## RbLi₂BrCl₂ (Immm), -1.6% uniaxial strain along [010]
HSE results
remark: doubtful
direction-averaged hole mass m_h (harmonic mean): 1.508 m_0